DFT results

Compound, Case, Method, Remark, O 1s XPS binding energy referred to the vacuum level of the surface before adsorption and calibrated to a single measured peak [eV], ΔEB(O 1s) relative to the substrate line [eV]
"hydroxylated α-cristobalite SiO2(101) (single silanols, 4.9 OH/nm²)", "O atom (in a molecule with no bond to the surface; bonded to C; accepting 2 H bonds from O) of intact adsorbed MeCHO, adsorbate coverage of 0.61 per nm²", HSE06 ΔSCF on r²SCAN+rVV10 geometries, "its lab check passed, but had no case like this; at best metastable, as a reacted form is lower; less sure, as electrons probably drifted into a level that the hole pulls down", 538.92, 0.97